Computed values

r2SCAN, quasi-harmonic to first order gives Sc2BiTe (P63/mmc) a r²SCAN orientation-averaged coefficient of linear thermal expansion at 300 K of 12.8 ppm/K, a mean αL (r²SCAN, 300–1000 K) of 13.5 ppm/K, a r2SCAN-calculated mean Grüneisen constant at 300 K of 1.61, a thermal pressure coefficient αK_T at 300 K calculated with r²SCAN of 2.46 MPa/K, a coefficient of thermal expansion αa in the a direction at 300 K calculated with r2SCAN of 12.3 ppm/K and an αb (300 K, r2SCAN) of 12.3 ppm/K.